Computed values

tetragonal Sr$_2$ZnO$_2$ClBr (I4mm, #107) / PBEsol / volume 19 Å³/atom
TiAuIn (P63/mmc) / LDA / volume 18 Å³/atom
Fe2AlGa3 (C2) / r2SCAN+rVV10 / volume 13 Å³/atom
tetragonal magnesium vanadium germanide (MgVGe) (P4/nmm, #129), at 6 GPa / vdW-DF3-opt1 / volume 15 Å³/atom